Cd4SSe2Te (space group R3m); MACE-MPA-0 (machine-learned potential) (remark: without LO-TO splitting); highest Γ-point phonon frequency 247 1/cm
WMoRu4Ag2 (space group Amm2); DFT (LDA) (remark: doubtful: it includes the strain energy of another functional's geometry); formation energy per atom 0.33 eV per atom
B2 RhAl (space group Pm-3m), -1% biaxial strain in the (111) plane; DFT (LDA); DOS within ~0.2 eV of EF 0.273 states/eV per atom; avg. Fermi velocity vF 5.663 10⁵ m/s; strain energy Es 3.593 meV/atom; direction-averaged in-plane stress σip (positive for tension) -4.457 GPa
B4P2AsSb (space group P-4m2), -4.5% uniaxial strain along [001]; TM; atomic volume 13.1 Å3/atom